DFT results

* NiHfTeO6 (P-31c): r²SCAN+U and HSE06 maximum polar-mode LO frequency ωLO 725 1/cm
* BaCaMg17 (R3m): DFT-r2SCAN temperature coefficient of resistance (TCR) at room temperature 0.37 % per K, 77 K resistivity 3.9 μΩ·cm, resistivity of a 8 nm nanowire along the most favorable of the three axes at room temperature 46 μΩ·cm, current-weighted electron mean free path at room temperature 8.3 nm, Drude lifetime τD at room temperature 14 fs, electronic thermal conductivity from the Wiedemann–Franz law at room temperature 28 W/(m·K)
* face-centered cubic Ac: DFT-r2SCAN total DOS at the Fermi energy calculated with SOC 1.78 per eV per atom
* Sr2In2O5 (C2/m), holes: r²SCAN with spin–orbit coupling max. power factor/τ (T = 300 K) 18 ×10¹⁰ W/(m K² s), max. power factor/τ (T = 600 K) 33 ×10¹⁰ W/(m K² s), max. power factor/τ (T = 900 K) 38 ×10¹⁰ W/(m K² s)
* Cd2OS (I-42d): DFT-r2SCAN u_rms,∥c(Cd, 298 K) 0.124 Å, root mean square atomic displacement (Cd, ⊥ c, 298 K) 0.126 Å, u_rms,∥c(O, 298 K) 0.107 Å, root mean square atomic displacement (O, ⊥ c, 298 K) 0.111 Å, u_rms,∥c(S, 298 K) 0.125 Å, root mean square atomic displacement (S, ⊥ c, 298 K) 0.118 Å
* K3PtH5 (P4/mbm), electron carriers: HSE06 with spin–orbit coupling S (600 K, doping 1e+18 cm⁻³) -715 uV/K, S (600 K, doping 1e+19 cm⁻³) -516 uV/K, S (600 K, doping 1e+20 cm⁻³) -319 uV/K, S (600 K, doping 1e+21 cm⁻³) -128 uV/K
* Mg2GeO4 (Pnma): DFT-r2SCAN formation energy from the elements -2.55 eV atom⁻¹
* hexagonal LiAl2(OH)6Cl: r²SCAN+rVV10 and r²SCAN wavenumber of the most intense infrared band 3642 1/cm, infrared intensity IIR of the strongest IR-active phonon 3955 km/mol, total infrared intensity 11505 km/mol, maximum polar-mode LO frequency ωLO 3713 1/cm
* NbGa2Al (I-4m2): DFT-r2SCAN room-temperature resistivity 21.0 μΩ·cm
* KCrSnS4 (Pm), at 600 K: DFT-r2SCAN frequency below which phonons contribute 50% of κL 46 1/cm, frequency below which phonons contribute 90% of κL 177 1/cm
* CaCu2SiS4 (I-42m): DFT-r2SCAN ε_inf 6.14, ionic dielectric constant 3.73, refractive index n 2.48, birefringence δ 0.095, reflectance R (hν < Eg) 0.181, electronic polarizability 23.6 Å³ per formula unit
* Cu2Mg3(PO4)3 (C2/c): r²SCAN and HSE06 maximum polar-mode LO frequency ωLO 1168 1/cm
* Ba2Zn2O2TeSe (P3m1): DFT-r2SCAN largest linear electro-optic coefficient 3.17 pm/V, max. electro-optic FOM (n³r) 29.2 pm/V, max. EO figure of merit n³r/εr (εr parallel to the field) 3.41 pm/V
* InP: r²SCAN with spin–orbit coupling intrinsic carrier concentration ni at T = 600 K 4.3e+14 cm^-3, intrinsic carrier concentration ni at T = 900 K 2.7e+16 cm^-3
* ZnNiSnO4 (Imma): r²SCAN+U RMS atomic displacement (Sn, a axis, 298 K) 0.066 Å, Sn rms displacement from equilibrium along b, ⟨u_b²⟩^(1/2), at 298 K 0.052 Å, u_rms,∥c(Sn, 298 K) 0.060 Å, RMS atomic displacement (O, a axis, 298 K) 0.072 Å, O rms displacement from equilibrium along b, ⟨u_b²⟩^(1/2), at 298 K 0.069 Å, u_rms,∥c(O, 298 K) 0.071 Å
* Ni2MnSnO6 (R3): r²SCAN+U average on-site harmonic force constant for nickel 217 N/m, average on-site harmonic force constant for manganese 405 N/m, average on-site harmonic force constant for tin 391 N/m, average on-site harmonic force constant for oxygen 221 N/m
* LiTa3O8 (C2/c): DFT-r2SCAN (remark: without LO-TO splitting) highest phonon wavenumber at q = 0 (without LO–TO splitting) 913 1/cm
* CoF2 (P42/mnm), at 300 K: r²SCAN+U third-order force as a percentage of the second-order force for classical thermal displacements 21, four-phonon share of heat-carrying phonon scattering in per cent 13, 100 × κC/(κP + κC) 3
* Nd2O2S (P-3m1): DFT-r2SCAN (remark: without LO-TO splitting) highest phonon wavenumber at q = 0 (without LO–TO splitting) 428 1/cm
* Cu(C4H4N2)(SCN) (P2_1): r²SCAN+rVV10 (remark: without LO-TO splitting) highest phonon wavenumber at q = 0 (without LO–TO splitting) 3210 1/cm
* brookite TiO2 (Pbca): DFT-r2SCAN ε(0) 61.8 [observed: static permittivity 78 (brookite)]
* hexagonal NiSe, at 600 K: DFT-r2SCAN frequency below which phonons contribute 50% of κL 95 1/cm, frequency below which phonons contribute 90% of κL 160 1/cm
* breithauptite (NiSb): PBEsol with spin–orbit coupling a-axis resistivity at room temperature 8.2 μΩ·cm, electrical resistivity along the c axis at room temperature 11 μΩ·cm
* YAuSn (P6_3mc): HSE06 with spin–orbit coupling thermoelectric power of the undoped crystal parallel to the a axis at room temperature -13 uV/K, thermoelectric power of the undoped crystal parallel to the a axis at 600 K -16 uV/K, thermoelectric power of the undoped crystal parallel to the a axis at 900 K -14 uV/K, Seebeck tensor component Scc at room temperature without doping -26 uV/K, Seebeck tensor component Scc at 600 K without doping -41 uV/K, Seebeck tensor component Scc at 900 K without doping -48 uV/K
* NdPdAs (P6_3/mmc): r²SCAN with spin–orbit coupling (remark: The undoped crystal's own electrons and holes change the coefficient by 10 μV/K or more up to 10²⁰ per cm³ at 300 K, up to 10²¹ at 600 K and up to 10²¹ at 900 K, and the second set's often at heavier doping and lower temperature too. Those values, of which some even have their sign reversed, hang on the overlap, and on giving electrons and holes the same relaxation time. r2SCAN can close a real gap. In the DFT code and without spin-orbit coupling, HSE06 gives these bands no gap) Seebeck coefficient S (undoped, DOS scattering, 300 K) 66 uV/K, Seebeck coefficient S (undoped, DOS scattering, 600 K) 103 uV/K, Seebeck coefficient S (undoped, DOS scattering, 900 K) 92 uV/K
* CaZnOSe (P6_3mc): DFT-r2SCAN vibrational Helmholtz energy A_vib at 50 K 40 meV/atom, vibrational Helmholtz energy A_vib at 100 K 37 meV/atom, vibrational Helmholtz energy A_vib at 200 K 21 meV/atom, vibrational Helmholtz energy A_vib at 298 K -5 meV/atom, vibrational Helmholtz energy A_vib at 600 K -125 meV/atom, vibrational Helmholtz energy A_vib at 1000 K -343 meV/atom
* Ag2Mo3Te3O16 (C2), electron carriers: HSE06 with spin–orbit coupling S (600 K, doping 1e+18 cm⁻³) -678 uV/K, S (600 K, doping 1e+19 cm⁻³) -480 uV/K, S (600 K, doping 1e+20 cm⁻³) -283 uV/K, S (600 K, doping 1e+21 cm⁻³) -96 uV/K
* ordered In0.5Al0.5N (Pmc2_1), electron carriers: HSE06 with spin–orbit coupling S (600 K, doping 1e+18 cm⁻³) -390 uV/K, S (600 K, doping 1e+19 cm⁻³) -202 uV/K, S (600 K, doping 1e+20 cm⁻³) -65 uV/K
* Bi7Ta3O18 (P1): DFT-r2SCAN (remark: signs depend on the cell's orientation) EO coefficient r22 -1.27 pm/V, EO coefficient r31 -1.16 pm/V, EO coefficient r23 1.16 pm/V, EO coefficient r43 -0.84 pm/V, EO coefficient r63 0.78 pm/V, EO coefficient r41 0.63 pm/V
* AgMgGaF6 (P-31c): DFT-r2SCAN average on-site harmonic force constant for silver 52 N/m, average on-site harmonic force constant for magnesium 198 N/m, average on-site harmonic force constant for gallium 377 N/m, average on-site harmonic force constant for fluorine 130 N/m
* Tl2ZrS3 (P2_1/m): r²SCAN+rVV10 RMS atomic displacement (S, a axis, 298 K) 0.109 Å, S rms displacement from equilibrium along b, ⟨u_b²⟩^(1/2), at 298 K 0.099 Å, u_rms,∥c(S, 298 K) 0.117 Å
* BiPtSbO6 (P-31c), holes: HSE06 with spin–orbit coupling S (300 K, doping 1e+18 cm⁻³) 669 uV/K, S (300 K, doping 1e+19 cm⁻³) 471 uV/K, S (300 K, doping 1e+20 cm⁻³) 275 uV/K, S (300 K, doping 1e+21 cm⁻³) 90 uV/K